First-principles data

Calculations on CH3N(CH2)CH2_ads on copper (111) with rev-vdW-DF2 yield a shortest C–Cu bond length between adsorbate and surface of 2.14 Å and a length of the longest C-N bond within the adsorbed species of 1.45 Å.